formula & space group & case & theory & result & experiment \\
\hline
GeBrI & No. 156 & - & rev-vdW-DF2 & lattice parameter a 4.135 Å; unit-cell parameter c 6.561 Å; crystallographic density D$_{x}$ 4.775 g/cm³; avg. NN distance r$_{NN}$ 2.903 Å; average spacing between adjacent layers 6.561 Å & - \\
gallium nitride & - & - & PBEsol & lattice parameter a 3.183 Å; unit-cell parameter c 5.185 Å; crystallographic density D$_{x}$ 6.114 g/cm³; avg. NN distance r$_{NN}$ 1.946 Å; average nearest-neighbor distance around Ga (CN = 4) 1.947 Å & a = 3.19, c = 5.189 Å (wurtzite, 298 K), density = 6.1 g/cm³ (hexagonal, 293 K) \\
InGaO$_{3}$ & No. 155 & substitutional zinc on the indium site, 12.5% Zn-doped & PBEsol & lattice parameter a 5.260 Å; unit-cell parameter c 13.88 Å; average bond length at the dopant site (6 nearest neighbors) 2.137 Å; volumetric strain based on volume per atom -1.145 % & - \\
HfSiC2 & P3m1 & - & PBEsol & lattice parameter a 3.296 Å; unit-cell parameter c 16.50 Å & - \\
purple plague (AuAl$_{2}$) & No. 225 & - & r²SCAN & lattice parameter a 6.005 Å & a = 6.01 Å (fluorite type) \\
HfTi$_{2}$O$_{6}$ & No. 5 & substitutional zirconium on the hafnium site, substituted fraction x = 1/4 & PBEsol & lattice parameter a 10.29 Å; b lattice parameter 5.731 Å; unit-cell parameter c 6.395 Å; average bond length at the dopant site (4 nearest neighbors) 1.955 Å; volumetric strain based on volume per atom 0.276 % & - \\
hafnium ditelluride & No. 164 & substitutional arsenic on the tellurium site, 1-in-18 doping, with -2% equibiaxial strain parallel to (0001) & PBE+D3(BJ) & lattice parameter a 3.811 Å; unit-cell parameter c 6.596 Å; average bond length at the dopant site (3 nearest neighbors) 2.630 Å; volumetric strain based on volume per atom -0.728 % & - \\
HfSc$_{3}$N$_{4}$ & No. 221 & - & PBE & lattice parameter a 4.513 Å & - \\